{"formula": "reactant adduct in the vapor-phase ligand-exchange step ScH2Br + BH3 → ScH3 + BH2Br", "case": "spin singlet", "xc": "ωB97X-D3(BJ)", "boron–bromine distance for the bond that the reaction forms [Å]": 4.26, "Mayer bond order of the B–Br bond formed in the reaction": 0.00}
{"formula": "gas-phase protonolysis TS for BH2Br + H2 → BH3 + HBr", "case": "on the singlet surface", "xc": "ωB97X-D3(BJ)", "r_B–Br (breaking bond) [Å]": 2.33, "Mayer bond order for the B-Br bond being cleaved": 0.57, "breaking H–H bond length [Å]": 1.22, "Mayer bond order of the scissile H–H bond": 0.20, "forming B–H bond length [Å]": 1.25, "MBO of the forming B–H bond": 0.71}